Simulation summary

Q: What does r2SCAN ΔSCF on r2SCAN+rVV10 geometries give for a surface Zr atom (bonded to 6 O; 1.3 Å below the adsorbate-free surface's top heavy atom) beside the adsorbed product of the step OH* + aniline → NHPh* + H2O on hydroxylated monoclinic ZrO2(-111) surface (4.5 bridging OH/nm²) (at a coverage of 0.75/nm²) (remark: its lab check passed, but had no case like this; the product may have lower forms; less sure for a transition metal in a compound)?
A: The core-level Zr 3d5/2 binding-energy shift (relative to the substrate's own line) is 0.37 eV, the initial-state part of the Zr 3d5/2 shift (relative to the substrate's own line) is 0.30 eV and the final-state (screening) part of the Zr 3d5/2 shift (relative to the substrate's own line) is 0.07 eV.

Task: estimate the HSE06 ΔSCF on r2SCAN+rVV10 geometries result for a Zr atom (in C6H17N2OZr; bonded to 2 N and O, and to 2 O of the surface) of the adsorbed product of the step O-Zr(NEtMe)3* + H2O → O-Zr(NEtMe)2(OH)* + HNEtMe (earlier: Zr(NEtMe)4 binds at O-H and loses NEtMe as HNEtMe) on (101) surface of α-cristobalite SiO2 with a single-silanol density of 4.9 nm⁻² (at a coverage of 0.61/nm²) (remark: not checked against measurements; the product may have lower forms; less sure for a transition metal in a compound).
Answer: core-level Zr 3d5/2 binding-energy shift (relative to Zr bonded to 4 N in gaseous Zr(NEtMe)4) 1.18 eV